Calculated properties

| Crystal | Space group | System | Theory | Remark | Result | measured |
|---|---|---|---|---|---|---|
| Ti4BC3 | Cm | - | GGA-PBEsol | - | volume 10 Å³ per atom | - |
| CaLaPd | Cmcm | - | vdW-DF-cx | - | calculated band gap 0.0 eV | - |
| Cs2MgCl4 | I4/mmm | - | r2SCAN meta-GGA | - | lowest optical phonon at the zone centre (negative if imaginary) 49.68 cm⁻¹; mean lattice thermal conductivity at 300 K 1.189 W/(m K); lattice thermal conductivity across the c axis at 300 K 1.410 W/(m K); lattice thermal conductivity along the c axis at 300 K 0.747 W/(m K); mean lattice thermal conductivity at 300 K with a single isotope of each element 1.198 W/(m K) | - |
| PtCd3 | C2/m | - | r²SCAN+SOC | - | formation energy -0.2 eV per atom | - |
| CaAg2Zn2 | I4/mmm | - | SG4 | without LO-TO splitting | highest zone-center phonon frequency 217 cm⁻¹ | - |
| Ni2CuZn5 | I4/mmm | - | r2SCAN meta-GGA | - | resistivity from phonons at 300 K (in the basal plane) 6.989 μΩ cm; resistivity from phonons at 300 K (along c) 6.258 μΩ cm; electron-phonon coupling constant λ 0.284; electrons' mean free path at 300 K 12.49 nm | - |
| Mg3N2 | R-3c | at 8 GPa | PET-OMat-S (machine-learned potential) | - | volume 12 Å³ per atom | - |
| LaSrMgIn | F-43m | - | DFT-LDA | - | calculated band gap 0.0 eV | - |
| Pt7Ni | Fm-3m | biaxially strained by +2% in the (001) plane | r²SCAN+rVV10 | - | density of states within about 0.2 eV of the Fermi level 1.399 states/eV per atom; spin polarisation near the Fermi level -29.86 %; largest spin moment on one atom 1.130 μB; energy relative to the unstrained cell 9.514 meV/atom; mean in-plane stress, positive in tension 4.828 GPa | - |
| ordered CeMnSi0.25Ge0.75 | I4mm | - | GGA-PBEsol | without LO-TO splitting | highest zone-center phonon frequency 357 cm⁻¹ | - |
| LaMn2AlGaB | P4mm | - | MS-PBEl | - | density of states within about 0.2 eV of the Fermi level 0.545 states/eV per atom; spin polarisation near the Fermi level -25.79 %; largest spin moment on one atom 1.854 μB | - |
| ordered PbSbO2Br0.5Cl0.5 | Amm2 | - | HSE06 hybrid DFT | - | calculated band gap 2.8 eV | - |
| Al2Si2O7 | C2/m | - | SevenNet-l3i5 (machine-learned potential) | - | formation energy -2.8 eV per atom | Al2Si2O7 (metakaolinite): formation enthalpy -792.7 kcal/mol (298 K) |
| Ir2Pt | I4/mmm | - | PET-OMAD-S (machine-learned potential) | - | volume 14 Å³ per atom | - |
| Sr4NiPtCu2P4 | Imm2 | -1% biaxial strain in the (001) plane | MACE-MPA-0 (machine-learned potential) | without LO-TO splitting | highest zone-center phonon frequency 290 cm⁻¹ | - |
| SrLa2Ga3 | P4/mmm | - | WC | - | density of states within about 0.2 eV of the Fermi level 0.697 states/eV per atom | - |
| ScAl3N4 | Amm2 | -1.6% uniaxial strain along [010] | PBEsol on HSE06 bands with spin–orbit coupling | - | electron mobility at 300 K (mean over directions) 401.3 cm²/(V s); electron mobility at 300 K (along the stress) 451.3 cm²/(V s); electron mobility at 300 K (across the stress, on average) 376.4 cm²/(V s) | - |
| ordered In0.4Al0.6As | I-4m2 | - | GGA-PBEsol | without LO-TO splitting | highest zone-center phonon frequency 365 cm⁻¹ | - |
| Co4Ni | I4/m | - | r2SCAN meta-GGA | - | density of states within about 0.4 eV of the Fermi level 0.892 states/eV per atom; spin polarisation near the Fermi level -71.36 %; highest zone-centre vibration of the computed cell 258.6 cm⁻¹; largest spin moment on one atom 1.942 μB | - |
| PbSi3 | C2/m | - | r2SCAN meta-GGA | doubtful: two programs disagree under PBEsol; metallic, and in good metals electrons carry most of the heat; the lattice part leaves out scattering by electrons, so may be too high | mean lattice thermal conductivity at 300 K 19.09 W/(m K); mean lattice thermal conductivity at 300 K with a single isotope of each element 19.54 W/(m K) | - |
| Co5Si | Cmmm | - | PET-OMat-S (machine-learned potential) | - | bulk modulus 173 GPa | - |
| CaNi3ZnAl | P2/m | -0.5% uniaxial deformation along [100] | HSE06 hybrid DFT | - | density of states within about 0.2 eV of the Fermi level 0.382 states/eV per atom | - |
| ScS (scandium monosulfide) | P-6m2 | - | HSE06 hybrid DFT | - | density of states within about 0.2 eV of the Fermi level 1.116 states/eV per atom; mean Fermi velocity 2.773 10⁵ m/s | - |
| GaAl2As3 | Pmn21 | - | GGA-PBEsol | without LO-TO splitting | highest zone-center phonon frequency 373 cm⁻¹ | - |
| Na2RhO2F | P-3m1 | - | DFT-LDA | doubtful: it includes the strain energy of another functional's geometry | formation energy -1.9 eV per atom | - |
| ScRhCd4 | F-43m | - | mBEEF | - | volume 19 Å³ per atom | - |
| Cu3Au-type PtNi3 | - | +2% biaxial strain parallel to (110), zero out-of-plane strain | MEAM (force field) | - | energy relative to the unstrained cell 13.40 meV/atom; mean in-plane stress, positive in tension 8.509 GPa | - |
| 3R-tantalum diselenide | - | strained +4.5% in shear between [1-100] and [11-20] | rVV10 | - | lowest optical phonon at the zone centre (negative if imaginary) 128.2 cm⁻¹ | - |
| LaScNi2Sn2 | P-3m1 | - | GGA-PBEsol | - | lowest optical phonon at the zone centre (negative if imaginary) 91.48 cm⁻¹ | - |
| K2HfWO6 | Fm-3m | - | PET-MAD-S 1.6 (machine-learned potential) | - | volume 13 Å³ per atom | - |
| Cs2CdCl2Br2 | I4/mmm | - | HSE06 hybrid DFT | - | volume 37 Å³ per atom | - |
| GaAl2B2N5 | Imm2 | - | HSE12 | - | calculated band gap 4.2 eV | - |